DFT results

Within DD-RSH-CAM, an Ag_Nb center in B-niobia [C2/c, No. 15] is found to have a distance from the Ag atom to its nearest neighbour, O (charge -3) of 2.04 Å, a displacement of the Ag atom from the lattice site (charge -3) of 0.11 Å, a distance from the Ag atom to its nearest neighbour, O (charge -4) of 2.21 Å and a displacement of the Ag atom from the lattice site (charge -4) of 0.11 Å.